bare Mo(110), reaction MoO2Cl2 → MoO2Cl* + Cl* at a full inhibitor layer of 2,2,6,6-tetramethyl-3,5-heptanedione (enol) (bound by Hthd → C11H19O2* + ½ H2; 1.3 per nm²), 1.54 nm² cell, gas at 10 Pa by transition-state theory on rev-vdW-DF2//r2SCAN+rVV10 (remark: not checked against measurements; an upper limit; with estimated vibrations) → log10 of the net rate per site in s⁻¹, ignoring competing reactions (250 °C) 4.2, log10 of the net rate per site in s⁻¹, ignoring competing reactions (400 °C) 4.2, log10 of the net rate per site in s⁻¹, ignoring competing reactions (550 °C) 4.1
bare Ru(0001), reaction [C5H5N]* + Ru(tmm)(CO)3 → [C5H5N]Ru(tmm)(CO)2* + CO (Ru(tmm)(CO)3 = tricarbonyl(trimethylenemethane)ruthenium) at a full inhibitor layer of pyridine (bound by pyridine → pyridine*; 2.5 per nm²), 1.57 nm² cell, gas at 10 Pa by transition-state theory on r2SCAN+rVV10 (remark: not checked against measurements; an unconfirmed saddle; with estimated vibrations) → log10 of the net rate per site in s⁻¹, ignoring competing reactions (150 °C) -13.5, log10 of the net rate per site in s⁻¹, ignoring competing reactions (250 °C) -11.2, log10 of the net rate per site in s⁻¹, ignoring competing reactions (350 °C) -9.6
non-crystalline SiO2 with 4.1 surface OH groups per square nanometer, reaction O-H* + Hf(NMe2)4 → O-Hf(NMe2)3* + HNMe2 (Hf(NMe2)4 = tetrakis(dimethylamido)hafnium) at a full inhibitor layer of bis(dimethylamino)dimethylsilane (bound by SiMe2(NMe2)2 + H* → SiC4H12N* + C2H7N; 2.1 per nm²), 1.45 nm² supercell, gas pressure 10 Pa by transition-state theory on ωB97M-V//r2SCAN+rVV10 (remark: not checked against measurements; one patch of a glass that a learned potential made; the slab has a lower form; with estimated vibrations) → log10 of the net rate per site in s⁻¹, ignoring competing reactions (150 °C) -0.1, log10 of the net rate per site in s⁻¹, ignoring competing reactions (250 °C) -0.9, log10 of the net rate per site in s⁻¹, ignoring competing reactions (350 °C) -1.4
a-Si3N4 slab terminated by NH2 (4.3 nm⁻²) and NH (4.3 nm⁻²), reaction N-H* + HfCp2Cl2 → N-Hf(C5H5)2Cl* + HCl (HfCp2Cl2 = dichlorobis(cyclopentadienyl)hafnium) at a full inhibitor layer of acetylacetone (enol) (bound by Hacac + NH2* → C5H7O2* + NH3; 3.4 per nm²), 1.16 nm² supercell, gas pressure 10 Pa by transition-state theory on rev-vdW-DF2//r2SCAN+rVV10 (remark: not checked against measurements; from a constrained structure, not a true saddle; its edge-sharing tetrahedra may be unusually reactive; one patch of a glass that a learned potential made; the final products' energy is unknown; the slab has a lower form; with estimated vibrations) → log10 of the net rate per site in s⁻¹, ignoring competing reactions (150 °C) -100.9, log10 of the net rate per site in s⁻¹, ignoring competing reactions (250 °C) -82.1, log10 of the net rate per site in s⁻¹, ignoring competing reactions (350 °C) -69.3